First-principles data

At the r2SCAN level, a N interstitial in HfZrN₂ (R-3m, #166) shows a binding energy of one added N atom of -2.29 eV, a volume that one added N atom takes up of 12.6 Å³ and a change of the cell's net moment with one N atom added of 0.00 μB.